DFT results

| Compound | Space group | System | Theory | Result |
|---|---|---|---|---|
| tetragonal Al2Pt | #140 | - | WC | electronic DOS in a window of about ±0.4 eV centered on the Fermi energy 0.394 states/eV per atom |
| tetragonal Cr2Ir5Ru | #139 | - | PBEsol | electronic DOS in a window of about ±0.4 eV centered on the Fermi energy 0.808 states/eV per atom; electron spin polarization in an energy window around EF 29.59 %; G_VRH 235.6 GPa; VRH-averaged elastic modulus E 575.0 GPa; highest Γ-point phonon frequency of the simulation cell 244.2 cm⁻¹; largest local magnetic moment (spin contribution) 1.465 μB |
| triclinic Fe4GaZn | #2 | - | r²SCAN+rVV10 | electronic DOS in a window of about ±0.4 eV centered on the Fermi energy 0.391 states/eV per atom; electron spin polarization in an energy window around EF -13.62 %; largest local magnetic moment (spin contribution) 2.588 μB |
| trigonal HfN3TiW | #164 | same cell size and shape as HfZrTiN3 | MS-PBEl | electronic DOS in a window of about ±0.4 eV centered on the Fermi energy 0.486 states/eV per atom |